Calculated properties

Within HSE06 on r²SCAN geometries, an O atom (neighbours Ga at 1.83 Å (which has 4 O), Zn at 1.93 Å (4 O), Zn at 1.94 Å (4 O); 2.43 Å from the defect) at interstitial H (charge -1; as H on metal; nearest metals Ga at 1.6 Å, In at 2.5 Å, In at 2.5 Å, Zn at 2.6 Å and Ga at 2.6 Å) in InGaZnO4 (amorphous, low density, 5.53 g/cm³) (remark: such values missed their lab check; a learned potential made the glass; usually not the lowest form at this charge; the sign means little, as η is near 1) is found to have a NQCC C_Q for ¹⁷O of -4.59 MHz and an electric field gradient asymmetry parameter of 0.91.